DFT results

DFT-r2SCAN gives L12 Ni3Ge [Pm-3m] a magnetization M of 0.00 Bohr magnetons per atom.